Within r2SCAN, Na$_3$Mg$_2$NpS$_6$ (space group C2/m) is found to have a mean net atomic charge of Na from Bader analysis of 0.86 e, a mean net atomic charge of Mg from Bader analysis of 1.71 e, a mean net atomic charge of Np from Bader analysis of 2.07 e and a mean net atomic charge of S from Bader analysis of -1.35 e.